Simulation summary

B2 ErMg (100)/orthorhombic Si₂CN₄ (100) | r²SCAN+rVV10 | shortest distance across: 2.19 Å | interface dipole: -1.06 eV
tetragonal Nb₃Si₂ (110)/tetragonal AgGaS₂ (101) | r²SCAN+rVV10 | shortest distance across: 2.16 Å | interface dipole: -0.57 eV
tetragonal Nb₅Te₄ (100)/orthorhombic Au₂O₃ (010) | r²SCAN+rVV10 | shortest distance across: 1.80 Å | interface dipole: -2.24 eV
orthorhombic Pd₂B (110)/trigonal Te (10-10) | r²SCAN+rVV10 | shortest distance across: 2.48 Å | interface dipole: -0.14 eV
tetragonal Nb₄N₅ (100)/tetragonal InGaSb₂ (001) [zincblende (100)] | r²SCAN+rVV10 | shortest distance across: 1.95 Å | interface dipole: -1.13 eV
P63/mmc BN(0001) on P6222 CrSi2(10-10) | r²SCAN+rVV10 | shortest distance across: 2.27 Å
I4/mcm Hf2Ge(101) on P-3m1 BaMg2Bi2(0001) | r²SCAN+rVV10 | shortest distance across: 2.65 Å | interface dipole: 0.21 eV
C40 TaGe₂ (0001)/tetragonal InGaSb₂ (100) [zincblende (110)] | r²SCAN+rVV10 | shortest distance across: 2.67 Å | interface dipole: 0.11 eV